{"formula": "a-SiO2 (4.1 OH/nm²)", "case": "reaction O-H* + O-Ga(NMe2)2* → (O)2Ga(NMe2)* + HNMe2 (later ligand exchange; following O-H* + Ga(NMe2)3 → O-Ga(NMe2)2* + HNMe2; the grafted Ga is bonded to one O and one OH of the surface), lateral cell size 1.45 nm²", "xc": "r²SCAN+rVV10", "remark": "one patch of a glass that a learned potential made; the starting surface has a lower form", "energy of the slab's highest occupied state with respect to vacuum prior to reaction [eV]": -4.95, "lowest unoccupied eigenvalue of the slab prior to the step (E_vac = 0) [eV]": -1.74, "μ_z(TS) − μ_z(initial surface) per cell with z pointing out of the surface [e Å]": 0.49}
{"formula": "β-Si3N4(0001) surface with 6.0 NH2/nm² and 6.0 NH/nm²", "case": "reaction N-SiH2I* + NH2 → N-SiH2(NH2)* + I (ligand's substitution by a radical; following N-H* + SiH2I2 → N-SiH2I* + HI; the grafted Si is bonded to one NH of the surface), lateral cell size 1.50 nm²", "xc": "r²SCAN+rVV10", "remark": "the products apart lie too high, without the free I atom's spin-orbit coupling", "highest occupied orbital energy E_HOMO of the reacted slab (vacuum level at zero, any gaseous product desorbed) [eV]": -4.29, "vacuum-aligned lowest empty level of the slab after reaction and purge of any gaseous product [eV]": -0.53}